Simulation summary

Compound  Symmetry  Case  Method  Remark  Result
amorphous oxide of In and Zn in the atomic ratio 1:3  -  O atom (bonded to 3 In and 2 Zn; to 3 In and 1 Zn without the defect; 3.35 Å from the defect) at an O vacancy (charge 0; the missing O was bonded to 2 In and 2 Zn; nearest metals In at 1.7 Å, Zn at 2.3 Å, In at 2.5 Å, Zn at 2.6 Å and Zn at 3.1 Å)  r2SCAN  such values missed their lab check; a learned potential made the glass; it may ionize in a larger cell; includes a lasting rearrangement of the glass  ¹⁷O quadrupolar coupling constant C_Q 4.64 MHz; asymmetry parameter η of the electric field gradient tensor 0.29
wurtzite-type Al$_{0.67}$Sc$_{0.33}$N with gallium substituted on 16.7% of the cation sites  -  unstressed, disorder represented by a single Al$_{24}$Sc$_{16}$Ga$_8$N$_{48}$ quasirandom cell  PBEsol  -  open-circuit longitudinal sound velocity along the c axis 7.98 km s⁻¹
amorphous In-Ga-Zn-O (In:Ga:Zn = 5:1:3)  -  O atom (bonded to 2 In and 2 Zn; 3.14 Å from the defect) at an O vacancy (charge +2; the missing O was bonded to 3 In and 1 Zn; nearest metals In at 2.3 Å, In at 2.7 Å, Zn at 2.7 Å, In at 2.8 Å and In at 3.4 Å)  LAK on r²SCAN geometries  such values missed their lab check; a learned potential made the glass; includes a lasting rearrangement of the glass  ¹⁷O quadrupolar coupling constant C_Q 2.81 MHz
Σ11 (113)[1-10] symmetric tilt grain boundary in fcc Ir  -  pulled along its normal at 0 K with the lateral lattice held, 22-site bicrystal 2.7 Å across at its narrowest with boundaries 13 Å apart, 450 eV cutoff, strain counted from the clean bicrystal's length  r2SCAN  not fully relaxed  centre-to-nearest-nucleus radius of the biggest void at 9% elongation 2.6 angstrom; largest lateral slip between neighbouring atoms (at 9% strain) 1.5 Å
the gas-phase reaction BiH2(OtBu) → BiH + tBuOH  -  -  r²SCAN-D4//PBE0-D3(BJ)  not checked against measurements; the products need a change of spin  enthalpy of activation at 298 K (one step) 136.0 kJ/mol
amorphous In-Ga-Zn-O (In:Ga:Zn = 5:1:6)  -  O atom (bonded to 2 In and 1 Zn; 3.26 Å from the defect) at interstitial H (charge -1; as H on metal; nearest metals Zn at 1.6 Å, In at 2.0 Å, Zn at 3.0 Å, Ga at 3.1 Å and Zn at 3.2 Å)  r2SCAN  not checked against measurements; a learned potential made the glass; usually not the lowest form at this charge; without the cell's charged background, about 0.2 eV higher per unit of positive charge; with the core hole its sign may differ  initial-state ΔBE(O 1s) vs. the O mean in the defect-free film -0.58 eV; initial-state contribution to the O 1s binding energy shift, referenced to the same atom with no defect present -0.53 eV
tetragonal (P42/nmc) ZrO2 with Al on 12.5% of the cation sites, Si on 6.25% of the cation sites and compensating vacancies on 3.12% of the O sites  -  stress-free, one quasi-random Zr26Al4Si2O62 cell  PBEsol  the same calculation in r2SCAN+rVV10 missed its lab check; the polar phase is strongly distorted  ΔE relative to the polar Pca2_1 phase -118.3 meV per formula unit
substitutional Zn on the Al site at the Σ5(310)[001] symmetric tilt grain boundary of CsCl-type RuAl  -  segregant areal density 1.18 nm^-2  RPBE  not checked against measurements  segregation energy relative to the equivalent site in bulk RuAl (negative if bound), most stable site -0.70 eV
reaction MoO(Cp)* → Mo(Cp)* + O* on Mo(110)  -  -  RPBE//rev-vdW-DF2  the barrier may be too low, as DFT didn't follow the whole path  activation energy from the adsorbed reactant 0.68 eV
amorphous oxide of In and Zn in the atomic ratio 1:5  -  O atom (bonded to 4 Zn; 3.00 Å from the defect) (the lower in coupling of 2 such) at interstitial H (charge -1; as a hydroxyl; nearest metals Zn at 2.3 Å, Zn at 2.3 Å, In at 2.5 Å, Zn at 2.6 Å and Zn at 2.6 Å)  r2SCAN  such values missed their lab check; a learned potential made the glass; it may ionize in a larger cell; metals trap two of the electrons, and in HSE06 such forms are almost never as stable as charge +1; includes a lasting rearrangement of the glass  ¹⁷O quadrupolar coupling constant C_Q 0.64 MHz; asymmetry parameter η of the electric field gradient tensor 0.88
CCCHCHCHO(a) → CCCHCCHO(a) + H(a) on the Cu(111) facet  -  -  rev-vdW-DF2  not checked against measurements  reaction energy relative to isolated adsorbed species, without coadsorbate interactions 0.36 eV
SiGe (F-43m) with P on 6.25% of the Ge sites (1.5×10²¹ cm⁻³)  -  ordered alloy, periodic array of neutral dopants, at the undoped r2SCAN lattice, no spin-orbit coupling  HSE06 on r²SCAN geometries  not checked against measurements; the sampled k-points may miss some valleys  E$_F$ − E$_C$ (undoped host with the same number of electrons in jellium) 0.376 eV
gaseous RhCl(NH2)  -  name: amidochlororhodium  ωB97X-D3(BJ)  a ground state's spin is unsure  distance between the rhodium and chlorine atoms 2.215 angstrom; distance between the rhodium and nitrogen atoms 1.848 angstrom; θ_Cl-Rh-N 128 °
silicon (100)-(2×1) with a single chlorine on each dimer atom  -  etch step (*Si)2SiCl2 → the surface without it + SiCl2(g) (SiCl2 leaving; once the site has reacted with 1 HCl), 1.18 nm² slab cell  HSE06-D3(BJ)//r²SCAN+rVV10 with a ωB97M-V cluster correction  r2SCAN+rVV10 missed its lab check on barriers; includes the strain of a crowded layer  ΔE‡ 2.61 eV; barrier for the reverse step, starting from the adsorbed products 0.34 eV; highest overall barrier between any state and a later state, with the desorption step counted 2.93 eV
reaction Cu(dmap)* + H* → Cu* + Hdmap* on Al-terminated θ-CuAl2(001)  -  Hdmap: 1-dimethylamino-2-propanol, dmap: 1-dimethylamino-2-propoxide  harmonic transition-state theory on RPBE//rev-vdW-DF2  the saddle is only one stage's, and another may be higher; DFT didn't follow the whole path  lg(k$_f$/s⁻¹) at 200 °C, site-normalised, unit coverages -3.5; lg(k$_f$/s⁻¹) at 300 °C, site-normalised, unit coverages -0.5; lg(k$_f$/s⁻¹) at 400 °C, site-normalised, unit coverages 1.6
the intrinsic stacking fault on (111) in a random fcc Ag0.75Zn0.25 alloy  -  without segregation  PBEsol on r²SCAN geometries  the same calculation in r2SCAN missed its lab check  stacking-fault energy γ$_{SF}$ -6.0 mJ/m²
amorphous SiO2 with 4.1 OH per nm²  -  reaction O-H* + MoOCl4 → O-MoOCl3* + HCl at a full inhibitor layer of butylphosphonic acid (bound by BuPO3H2 + OH* → PC4H10O3* + H2O; 3.4 per nm²), 1.45 nm² cell, gas at 10 Pa  transition-state theory on HSE06-D3(BJ)//r²SCAN+rVV10  not checked against measurements; from a constrained structure, not a true saddle; one patch of a glass that a learned potential made; the slab has a lower form; the true top may be higher; with estimated vibrations  log10 of net reaction events per site per second at 250 °C, disregarding competing reactions -23.2; log10 of net reaction events per site per second at 400 °C, disregarding competing reactions -18.3; log10 of net reaction events per site per second at 550 °C, disregarding competing reactions -15.1
ScF$_3$(100) surface at its five-coordinated site  -  reaction Sc* + 3 F* + HCl(g) → Sc vacancy + ScF2Cl(g) + HF(g) at a top Sc atom (originally bonded to 5 F), 1.62 nm² slab cell  r²SCAN+rVV10  this method missed its lab check on which materials etch; the vacancy's form may be peculiar to r2SCAN+rVV10  energy change of the overall reaction per etched atom 5.51 eV
gas-phase dissociative electron attachment e⁻ + TaCl(OEt) → Ta(OEt) + Cl⁻  -  -  r²SCAN-D4//ωB97X-D3(BJ)  not checked against measurements; a ground state's spin is unsure  thermodynamic threshold energy at 0 K 2.14 eV
gas-phase dissociative ionization e⁻ + CuCp(CO) → CuCp⁺ + CO + 2 e⁻  -  -  PBE0-D3(BJ)//ωB97X-D3(BJ)  not checked against measurements  thermodynamic threshold energy at 0 K 9.52 eV
unsupported 6-cation-layer (111) slab cleaved from ferroelectric o-ZrO$_2$ (Pca21)  -  bulk P ∥ c, clean slab  PBEsol on r²SCAN+rVV10 geometries  not checked against measurements; includes the effect of the field from its faces' net charge  surface excess energy per unit area relative to the parent crystal, averaged over both sides 1.319 J/m²; E − E(bulk monoclinic P21/c) 366.3 meV per cation
a-Al$_2$O$_3$-coated a-In$_3$GaZn$_2$O$_8$  -  In atom (bonded to 4 O at 2.03 to 2.12 Å; 3.5 Å from the defect's centre; 4.9 Å into the amorphous In3GaZn2O8 from the interface) at an O vacancy with added 2 H (charge +2; 2.0 Å into the amorphous In3GaZn2O8 from the interface) in a stack  PBEsol ΔSCF on HSE06 geometries  atoms' shifts narrowly missed their lab check; one small model of the interface; includes a wider rearrangement of the stack; the passivant doesn't stay bonded at the defect  In 3d core-level shift with respect to the mean binding energy in the interior of a-In$_3$GaZn$_2$O$_8$ without the defect 0.79 eV; initial-state part of ΔE$_B$(In 3d) w.r.t. the mean E$_B$ of interior sites in amorphous In$_3$GaZn$_2$O$_8$ with the defect absent 1.03 eV; final-state contribution to the In 3d core-level shift relative to the mean line inside defect-free amorphous In$_3$GaZn$_2$O$_8$ -0.24 eV
NH$_2$* → NH* + H* on N-precovered, Si-terminated tetragonal MoSi$_2$(112) (9.7 N/nm²)  -  slab cell with a surface area of 1.24 nm²  rev-vdW-DF2  this method missed its lab check on clean surfaces' barriers; the surface itself rearranges; the layer rearranges into a lower form than its reference; the layer has a lower arrangement that the search missed; the barrier may be too high, as the path starts above the reactants' lowest state; may include a further rebuilding of the surface; the barrier may be too low, as DFT didn't follow the whole path  reverse barrier height, E$_b$,rev, from products at infinite separation on the surface 2.40 eV
bixbyite indium sesquioxide  Ia-3  point defect $\mathrm{Cu_{In}}$, charge -1, spin 1/2, on the In site with 6 O at a mean 2.19 Å, about C2 symmetry, nucleus: O with 3 In at 2.07 to 2.14 Å, 2.43 Å from the atom with the most spin, mean of 2 alike  r²SCAN on HSE06 geometries  in a test radical the isotropic part was over 25% off the all-electron value  ¹⁷O A$_{iso}$ 5.69 MHz; ¹⁷O anisotropic hfi parameter (A∥ − a)/2 -0.66 MHz